Calculated properties

* Sn3C2Ge (space group I-4m2), -1% uniaxial strain along [110]: PET-OMAD-S (machine-learned potential) energy relative to the unstrained cell 0.549 meV/atom, uniaxial stress, positive in tension -0.904 GPa
* HfPtSe4 (space group P2/m), +2% biaxial strain in the (100) plane: PET-OMat-S+D3(BJ) (machine-learned potential) energy relative to the unstrained cell 6.084 meV/atom, mean in-plane stress, positive in tension 2.127 GPa
* Si₇C₃ (space group R3m, No. 160), ε_biax = +0.75% in the (0001) plane: MEAM (force field) energy relative to the unstrained cell 1.253 meV/atom, mean in-plane stress, positive in tension 1.948 GPa
* YbC₆ (space group P6₃/mmc, No. 194), ε_biax = -2.25% in the (0001) plane: PET-OMat-S (machine-learned potential) energy relative to the unstrained cell 26.98 meV/atom, mean in-plane stress, positive in tension -20.18 GPa
* Al6PAs3Sb2 (space group Pmm2), -2.4% uniaxial strain along [010]: MACE-MPA-0+D3(BJ) (machine-learned potential) energy relative to the unstrained cell 3.621 meV/atom, uniaxial stress, positive in tension -1.997 GPa
* ZrHf₃C₂N₂ (space group I4/mmm, No. 139), -2.25% biaxial strain parallel to (001), zero out-of-plane strain: SevenNet-0 (machine-learned potential) energy relative to the unstrained cell 25.68 meV/atom, mean in-plane stress, positive in tension -15.91 GPa
* L10 PtZn (space group P4/mmm), -3.6% biaxial strain in the (001) plane: GGA-PBE (remark: doubtful) energy relative to the unstrained cell 23.57 meV/atom
* PZT 50/50 (space group Pmm2, No. 25), ε_biax = +0.5% in the (001) plane: GGA-PBE energy relative to the unstrained cell 0.257 meV/atom, mean in-plane stress, positive in tension 0.607 GPa
* SnGe₃SeTe₃ (space group Cm, No. 8), ε_biax = -1% in the (001) plane: SevenNet-0 (machine-learned potential) energy relative to the unstrained cell 1.284 meV/atom, mean in-plane stress, positive in tension -0.723 GPa
* Zr₂SrBaO₆ (space group Amm2, No. 38), ε_biax = +1.5% in the (010) plane: PET-OMat-S (machine-learned potential) energy relative to the unstrained cell 5.649 meV/atom, mean in-plane stress, positive in tension 3.883 GPa
* corundum-type Ta₂Mg₄O₉, +2.4% biaxial strain parallel to (11-20), zero out-of-plane strain: r²SCAN energy relative to the unstrained cell 13.29 meV/atom, mean in-plane stress, positive in tension 8.275 GPa
* Ti₃ZrSi₈ (space group Amm2, No. 38), uniaxially strained by +1.5% along [100], zero transverse strain: PET-MAD-S 1.6 (machine-learned potential) energy relative to the unstrained cell 2.634 meV/atom, uniaxial stress, positive in tension 3.796 GPa
* RbNb2O5 (space group Cmmm), -1.5% biaxial strain in the (001) plane: PET-MAD-S 1.6 (machine-learned potential) energy relative to the unstrained cell 7.205 meV/atom, mean in-plane stress, positive in tension -6.203 GPa
* HfSiTe, sheet, +0.5% biaxial strain in its plane: BLYP energy relative to the unstrained cell 0.566 meV/atom, mean in-plane stress, positive in tension 0.875 N/m
* NaCl-type gadolinium nitride, ε_biax = -4.5% in the (001) plane: PET-OMat-S (machine-learned potential) energy relative to the unstrained cell 74.63 meV/atom, mean in-plane stress, positive in tension -19.31 GPa
* Ta₂AsP (space group Imm2, No. 44), +1.6% biaxial strain parallel to (100), zero out-of-plane strain: MACE-MPA-0 (machine-learned potential) energy relative to the unstrained cell 11.48 meV/atom, mean in-plane stress, positive in tension 6.668 GPa
* GaLi₂ (space group Cmcm, No. 63), ε_biax = +0.5% in the (010) plane: PET-OMat-S (machine-learned potential) energy relative to the unstrained cell 0.123 meV/atom, mean in-plane stress, positive in tension 0.267 GPa
* wurtzite copper(I) chloride, [1-100] axis strained uniaxially by -1%: GFN1-xTB (tight binding) energy relative to the unstrained cell 0.234 meV/atom, uniaxial stress, positive in tension -0.356 GPa
* Ti₃ZrO₈ (space group P-4m2, No. 115), ε_biax = -3.6% in the (110) plane: rev-vdW-DF2 energy relative to the unstrained cell 20.67 meV/atom, mean in-plane stress, positive in tension -7.454 GPa
* wurtzite AlN (space group P63mc), +1% uniaxial strain along [0001]: SevenNet-l3i5+D3(BJ) (machine-learned potential) energy relative to the unstrained cell 0.996 meV/atom, uniaxial stress, positive in tension 3.084 GPa
* cubic barium titanate, [001] axis strained uniaxially by +1.5%: GGA-PBEsol energy relative to the unstrained cell 2.062 meV/atom, uniaxial stress, positive in tension 3.673 GPa
* Ni₂CoRuSi₈ (space group Cm, No. 8), +5.4% [100]/[010] shear strain: PET-OMat-S (machine-learned potential) energy relative to the unstrained cell 5.081 meV/atom, shear stress 2.244 GPa
* Ti₂PbSrO₆ (space group Pmm2, No. 25), [010] axis strained uniaxially by +2.4%: GGA-PBE energy relative to the unstrained cell 3.045 meV/atom, uniaxial stress, positive in tension 2.503 GPa
* Zn₂HgCdS₄ (space group Cm, No. 8), ε_biax = -1% in the (100) plane: Stillinger-Weber (force field) energy relative to the unstrained cell 2.039 meV/atom, mean in-plane stress, positive in tension -1.465 GPa
* RuPt (space group P4/mmm), -1.6% biaxial strain in the (001) plane: PET-OMAD-S (machine-learned potential) energy relative to the unstrained cell 11.58 meV/atom, mean in-plane stress, positive in tension -8.550 GPa
* hexagonal delafossite CuScO₂, ε_biax = -1.2% in the (10-10) plane: PET-OMat-S+D3(BJ) (machine-learned potential) energy relative to the unstrained cell 3.764 meV/atom, mean in-plane stress, positive in tension -4.038 GPa
* NbTaLi₂O₆ (space group R3, No. 146), ε_biax = +1.5% in the (0001) plane: PET-OMAD-S (machine-learned potential) energy relative to the unstrained cell 4.805 meV/atom, mean in-plane stress, positive in tension 4.570 GPa
* SnGeSiN₄ (space group Cm, No. 8), ε_biax = +0.5% in the (001) plane: PET-OMat-S+D3(BJ) (machine-learned potential) energy relative to the unstrained cell 0.890 meV/atom, mean in-plane stress, positive in tension 2.727 GPa
* spinel magnesium gallate, +4.5% biaxial strain parallel to (001), zero out-of-plane strain: GFN1-xTB (tight binding) energy relative to the unstrained cell 27.07 meV/atom, mean in-plane stress, positive in tension 7.815 GPa
* magnesium metasilicate (space group C2/m, No. 12), ε_biax = -1.5% in the (100) plane: DFT-LDA energy relative to the unstrained cell 5.434 meV/atom, mean in-plane stress, positive in tension -5.787 GPa
* ZnCdMg₆O₈ (space group P2/m, No. 10), ε_biax = +1.5% in the (010) plane: r²SCAN energy relative to the unstrained cell 4.656 meV/atom, mean in-plane stress, positive in tension 5.231 GPa
* TiSi3O8 (space group R-3m), -2.25% biaxial strain in the (11-20) plane: GGA-PBEsol (remark: doubtful) energy relative to the unstrained cell 11.62 meV/atom